a 6-atom Sn cluster on the bare, p(2×2)-reconstructed Si(100) surface with buckled dimers (lowest-lying isomer found, unreacted with the support) was studied in HSE06+D3(BJ)//r2SCAN+rVV10 (remark: the same calculation in r2SCAN+rVV10 missed its lab check; a larger cell may hold a lower, longer shape; the program warned about an electronic state; the flat form isn't level), where its per-atom atomization energy of the supported cluster, to free atoms and the bare surface equals 3.82 eV and its fragmentation energy, N → 4 + 2 atoms, both fragments adsorbed equals 0.17 eV.
Within rev-vdW-DF2, a 3-atom Mn cluster on bare monoclinic HfO2(-111) (lowest form found, unreacted with the surface) (remark: the same calculation in r2SCAN+rVV10 missed its lab check) is found to have a per-atom atomization energy of the supported cluster, to free atoms and the bare surface of 1.77 eV.
Within rev-vdW-DF2, 6-atom Sn cluster supported on α-cristobalite SiO2(101) with a single-silanol density of 4.9 nm⁻² (lowest-lying isomer found, unreacted with the support) (remark: the same calculation in r2SCAN+rVV10 missed its lab check; the program warned about an electronic state) is found to have a per-atom atomization energy of the supported cluster, to free atoms and the bare surface of 2.75 eV.
3-atom Sb nucleus on a substrate-free MoS2 monolayer with one S vacancy for every 16 top S sites (lowest-lying isomer found, unreacted with the support) was studied in r2SCAN+rVV10 (remark: this method missed its lab check), where its per-atom atomization energy of the supported cluster, to free atoms and the bare surface equals 2.42 eV.
Within PBEsol, a 5-atom Pt cluster on hydroxylated α-Al2O3(0001), with 15.3 bridging OH per nm² (lowest form found, unreacted with the surface) (remark: the same calculation in r2SCAN+rVV10 missed its lab check; the program warned about an electronic state) is found to have a per-atom atomization energy of the supported cluster, to free atoms and the bare surface of 4.03 eV.